Computed values

Formula & Space group & System & Method & Result \\
\hline
Sc2O2ClBr & Pmm2 & sheet, 2 layers & HSE06+D3 & theoretical min. direct gap 4.925 eV; hole effective mass (harmonic mean over directions) 1.062 m_0 \\
Mg6Ir2Ag & P-3m1 & (0001) surface, 8.5 Å film & r2SCAN & mean nearest-neighbour distance 2.696 angstrom; slab thickness between the outermost nuclei 7.130 angstrom; separation of the closest pair of atoms 2.604 angstrom \\
ordered Mg₀.₂Zn₀.₈Zr(1 0 1) surface & P4/mmm & 13.0 Å thick film & HSE06 & N(E) within ~0.2 eV of EF 0.566 states/eV per atom \\
RhNiCu2 & R-3m & - & r2SCAN & N(E) within ~0.2 eV of EF 0.924 states/eV per atom; average vF 3.594 10⁵ m/s; near-EF spin polarization -52.29 %; largest local magnetic moment (spin contribution) 0.561 μB \\